Calculated properties

Zr3Pt4 [R-3], (3-2-12) surface by r2SCAN → workfunction 4.14 eV
(101) monoclinic NaTi2Ta2N5 surface [C2/m] by PBEsol → workfunction 2.64 eV
(010) orthorhombic Ca3Y2Ge5 surface [Cmcm], alternative termination by r2SCAN → workfunction 2.12 eV
(0001) hexagonal Ho3Er3Ta4B20 surface [P6/mmm] by LDA → workfunction 3.33 eV
(0001) rhombohedral Sc2TaS6 surface [R-3] by r2SCAN+D4 → workfunction 6.86 eV
(110) tetragonal Hf3Ge surface [P42/n] by r2SCAN → workfunction 3.51 eV
(311) orthorhombic YNiTl surface [Pmma], spin polarisation off by r2SCAN → workfunction 3.74 eV
(001) ZrSi2-type hafnium digermanide surface by r2SCAN → workfunction 4.26 eV
(211) tetragonal K2Na13 surface [P42/mnm] by r2SCAN → workfunction 2.47 eV
(331) cubic PaCo2Al surface [Fm-3m] by r2SCAN → workfunction 3.67 eV
HfTa2C [R-3m], (10-14) surface by r2SCAN → workfunction 4.38 eV
(201) triclinic Ag3Cu4O8 surface [P-1] by r2SCAN → workfunction 6.21 eV
(011) orthorhombic Ni3Ru2Al6 surface [Immm], spin polarisation off by LDA → workfunction 4.20 eV
TlScHf2N2 [P63/mmc], (10-12) surface by LDA → workfunction 3.77 eV
(0001) trigonal Zr2Ag2Al surface [P-3m1] by r2SCAN → workfunction 3.43 eV
(110) tetragonal LaCoGe3 surface [I4mm], spin polarisation off by r2SCAN → workfunction 3.89 eV